First-principles data

Within r2SCANh, stannite copper cobalt tin sulfide (on the r2SCAN structure) is found to have a theoretical band gap of 1.4 eV.

KSb5S8 in Pc was studied in r2SCAN, corrected for spin-orbit coupling, where its theoretical band gap equals 1.8 eV. Experiment gives it an optical gap of 1.82 eV (crystalline).